HSE06-D3(BJ)//r2SCAN+rVV10 with a ωB97M-V cluster correction predicts that the reaction O-H* + SnMe(NMe2)3 → O-SnMe(NMe2)2* + HNMe2 (first ligand exchange) on α-cristobalite SiO2(101) with 4.9 single silanols per nm² (1.63 nm² cell) (remark: not checked against measurements) has a binding energy of the reactant to the surface (negative if bound) of -1.42 eV, a ΔE_rxn (separated reactants → separated products) of -1.47 eV, a pre-desorption reaction energy E_rxn (vs. separated reactants) of -1.96 eV and a desorption energy of the gaseous byproduct of 0.49 eV.